First-principles data

1. a free-standing (110) film of 8 cation layers cut from monoclinic (P21/c) Hf0.5Zr0.5O2, Hf and Zr in alternate planes, with 1 HF taken up on each face per 38 Å² cell: r2SCAN on r2SCAN+rVV10 geometries (remark: not checked against measurements) specific surface energy (mean of both faces, relative to the crystal and free HF at 0 K) 0.53 J m-2, relative energy ΔE taking the bulk m-phase (P21/c) and isolated HF at 0 K as zero 159.4 meV per cation, bulk energy of the parent phase with respect to monoclinic P21/c bulk 0.3 meV per cation, ΔE_ads per HF vs. the bare slab (exothermic if negative) -2.484 eV
2. isolated slab with 6 metal-atom layers built from bulk ferroelectric Pca21 ZrO₂ in the (001) orientation, polar c axis, 1 O²⁻ moved from the negative face to the positive face per 1×2 surface supercell of 53 Å²: PBEsol on r2SCAN+rVV10 geometries (remark: not checked against measurements; it may have no barrier to the lower form; only metastable) specific surface energy (mean of both faces) 1.74 J m-2, energy with respect to the bulk monoclinic (P21/c) phase 536.0 meV per cation, E_vac(P+ face) − E_vac(P− face) -0.51 eV